When gaseous GeBr3⁺ (singlet, cation of: tribromogermyl radical) is calculated with ωB97X-D3(BJ), the Hirshfeld charge on the Ge atom is 0.54 e and the Hirshfeld charge on each Br atom is 0.15 e. We ran ωB97X-D3(BJ) on gaseous GeMe3(NEtMe)⁺ (doublet, cation of: (ethylmethylamino)trimethylgermane) and found that its Hirshfeld charge on the Ge atom is 0.49 e, its Hirshfeld charge on each methyl ligand is 0.00 e, its Hirshfeld charge on the ethylmethylamido ligand is 0.51 e, its Hirshfeld spin population on the Ge atom is 0.02, its Hirshfeld spin population on each methyl ligand is 0 and its Hirshfeld spin population on the ethylmethylamido ligand is 0.94. We ran ωB97X-D3(BJ) on gaseous GeCl(NH2)3 (name: triaminochlorogermane) and found that its Hirshfeld charge on the Ge atom is 0.52 e, its Hirshfeld charge on the Cl atom is -0.22 e and its Hirshfeld charge on each amido ligand is -0.10 e. When gaseous GeCl(NH2)3⁻ (doublet, anion of: triaminochlorogermane) is calculated with ωB97X-D3(BJ), the Hirshfeld charge on the Ge atom is 0.25 e, the Hirshfeld charge on the Cl atom is -0.52 e, the least positive Hirshfeld charge on one amido ligand is -0.25 e, the most positive Hirshfeld charge on one amido ligand is -0.24 e, the Hirshfeld spin population on the Ge atom is 0.56 and the Hirshfeld spin population on the Cl atom is 0.17. We ran ωB97X-D3(BJ) on gaseous Ge(O)H2⁻ (doublet, anion of: dihydridooxogermanium) and found that its Hirshfeld charge on the Ge atom is -0.09 e, its Hirshfeld charge on the O atom is -0.61 e, its Hirshfeld charge on each H atom is -0.15 e, its Hirshfeld spin population on the Ge atom is 0.59, its Hirshfeld spin population on the O atom is 0.27 and its Hirshfeld spin population on each H atom is 0.07. When gaseous GeMe3(NEtMe) (name: (ethylmethylamino)trimethylgermane) is calculated with ωB97X-D3(BJ), the Hirshfeld charge on the Ge atom is 0.43 e, the least positive Hirshfeld charge on one methyl ligand is -0.10 e, the most positive Hirshfeld charge on one methyl ligand is -0.09 e and the Hirshfeld charge on the ethylmethylamido ligand is -0.15 e. When gaseous GeHEt2⁺ (singlet, cation of: diethylhydridogermanium) is calculated with ωB97X-D3(BJ), the Hirshfeld charge on the Ge atom is 0.71 e, the Hirshfeld charge on the lone H on the central Ge is 0.00 e and the Hirshfeld charge on each ethyl ligand is 0.14 e. We ran ωB97X-D3(BJ) on gaseous GeMe2(OMe)⁻ (singlet, anion of: methoxodimethylgermanium) and found that its Hirshfeld charge on the Ge atom is -0.05 e, its least positive Hirshfeld charge on one methyl ligand is -0.28 e, its most positive Hirshfeld charge on one methyl ligand is -0.27 e and its Hirshfeld charge on the methoxo ligand is -0.40 e.